{"formula": "AgAs2F12(001) surface", "sg": "P-1", "case": "terminated by F over F and AsF, from the bulk band edges", "xc": "r2SCAN+rVV10", "remark": "The electron affinity lies outside the usual range, so it may be wrong", "E_vac − E_VBM [eV]": 10.38}
{"formula": "SrAl4", "sg": "I4/mmm", "case": "(112) surface, ending in Al over SrAl2", "xc": "r²SCAN", "surface energy per unit area [J m⁻²]": 0.78}
{"formula": "2H-vanadium(IV) sulfide(0001) surface", "case": "terminated by S over V, from the bulk band edges", "xc": "HSE06", "EA [eV]": 5.75}
{"formula": "Ti3Ge(110) surface", "sg": "I-4", "case": "terminated by Ti over Ti and TiGe", "xc": "r²SCAN", "change in distance of the outermost Ti atoms from the slab midplane on relaxation [Å]": -0.32}
{"formula": "GaInCu2S4", "sg": "I-4", "case": "substitutional nitrogen on the sulfur site", "xc": "r2SCAN with HSE06 band edges", "unpaired-electron count n_unp at a net charge of 0": 1, "unpaired-electron count n_unp at a net charge of -1": 0.00}
{"formula": "β-moly disilicide(10-10) surface", "sg": "P6_222", "case": "terminated by Mo over 2 Si, from the bulk band edges", "xc": "HSE06", "EA [eV]": 2.98}
{"formula": "Bi2Ca3O(021) surface", "sg": "Cmcm", "case": "terminated by Bi over Ca", "xc": "r2SCAN+rVV10", "surface energy per unit area [J m⁻²]": 0.74}
{"formula": "yttrium oxide fluoride (YOF)", "sg": "Pnma", "case": "(100) surface plane, terminated by F over Y, from the bulk band edges", "xc": "r²SCAN", "E_vac − E_VBM [eV]": 7.26}